First-principles data

## otherwise H-covered 4H-SiC(000-1) with bilayer steps, reaction C2H2(g) → C2H2* (addition to dangling bonds; one C atom bonds to each site) at two neighbouring atoms of a step's edge (bare Si and bare Si), 2.62 nm² cell
rev-vdW-DF2//r2SCAN+rVV10 results
remark: not checked against measurements; a structure isn't fully relaxed; its electronic state is in doubt
adsorption energy before reaction (negative if bound): -0.16 eV
reaction energy (from the separated reactants to the product): -3.98 eV